First-principles data

| Formula | Space group | Case | Functional | Remark | Result |
|---|---|---|---|---|---|
| α-cristobalite SiO₂(101) surface with 4.9 single silanol groups per nm² | - | surface O atom (bonded to H and Si, and to Hf of the adsorbate; level with the adsorbate-free surface's top heavy atom) beside the adsorbed product of the step O-HfCl3* + NH3 → O-HfCl2(NH2)* + HCl (earlier: HfCl4 binds at O-H and loses Cl as HCl), surface coverage 0.61 nm⁻² | r2SCAN on r2SCAN+rVV10 geometries | the product may have lower forms | Bader charge on O in the ground state -1.47 e; final-state Bader charge of O, including the core-hole charge -0.89 e |
| clean Si(100)-p(2×2) with buckled dimers | - | O atom (bonded to C; one of 4 alike) of intact adsorbed Cr(CO)6, surface coverage 0.85 nm⁻² | r2SCAN on r2SCAN+rVV10 geometries | - | Bader charge on O in the ground state -1.14 e; spread of the O 1s initial-state shifts across like atoms (highest minus lowest) 0.43 eV |
| alpha-aluminum(III) oxide | R3̄c, no. 167 | substitutional sodium on the aluminum site (NaAl), charge state -2 | r²SCAN | - | atoms-in-molecules (AIM) charge of one oxygen atom 4.2 Å from the defect's center -1.68 e |
| amorphous InGaZnO4 with 6.9 OH per nm² | - | surface O atom (bonded to H and Ga, and to Ti of the adsorbate; 0.9 Å below the adsorbate-free surface's top heavy atom) beside the adsorbed product of the step O-H* + TiCl4 → O-TiCl3* + HCl, coverage 0.86 per nm² | r2SCAN on r2SCAN+rVV10 geometries | one small patch, and a learned potential made the glass; the surface is metastable, as it has a lower form; the product may have lower forms | Bader charge on O in the ground state -1.27 e; final-state Bader charge of O, including the core-hole charge -0.84 e |